DFT-r2SCAN run on amorphous SiO2/largely crystalline HfO2 with a mixed oxide layer of 50% Mo and 50% Ti (remark: a learned potential made the glass) finished: ΔVth = -0.268 V, extra thickness = 3.440 Å, E_form per cation w.r.t. crystalline oxide = -0.005 eV
DFT-r2SCAN run on amorphous SiO2/largely crystalline HfO2 with a mixed oxide layer of 75% Ti and 25% Y (remark: a learned potential made the glass) finished: ΔVth = -0.105 V, extra thickness = 2.466 Å, E_form per cation w.r.t. crystalline oxide = 0.044 eV
DFT-r2SCAN run on amorphous SiO2/largely crystalline HfO2 with a mixed oxide layer of 50% Mo and 50% Pm (remark: a learned potential made the glass) finished: ΔVth = -0.366 V, extra thickness = 3.534 Å, E_form per cation w.r.t. crystalline oxide = -0.375 eV
DFT-r2SCAN run on amorphous SiO2/largely crystalline HfO2 with a mixed oxide layer of 75% Ba and 25% Ag (remark: a learned potential made the glass) finished: ΔVth = -1.365 V, extra thickness = 2.833 Å, E_form per cation w.r.t. crystalline oxide = -1.152 eV
DFT-r2SCAN run on amorphous SiO2/largely crystalline HfO2 with a mixed oxide layer of 75% Mo and 25% Pb (remark: a learned potential made the glass) finished: ΔVth = -0.467 V, extra thickness = 4.177 Å, E_form per cation w.r.t. crystalline oxide = -0.409 eV
DFT-r2SCAN run on amorphous SiO2/largely crystalline HfO2 with a mixed oxide layer of 75% Ta and 25% Be (remark: a learned potential made the glass) finished: ΔVth = -0.051 V, extra thickness = 2.752 Å, E_form per cation w.r.t. crystalline oxide = 0.274 eV
DFT-r2SCAN run on amorphous-SiO2/mostly crystalline HfO2 interface with an oxide layer of Sn and W in a 50:50 ratio at a dose of 10.9×10¹⁴ cations per cm² (remark: a learned potential made the glass; this method failed its lab check) finished: ΔVth = -0.424 V, extra thickness = 5.338 Å, E_form per cation w.r.t. crystalline oxide = 0.583 eV
DFT-r2SCAN run on amorphous SiO2/largely crystalline HfO2 with a mixed oxide layer of 50% B and 50% Mg (remark: a learned potential made the glass) finished: ΔVth = -0.230 V, extra thickness = 1.833 Å, E_form per cation w.r.t. crystalline oxide = 0.090 eV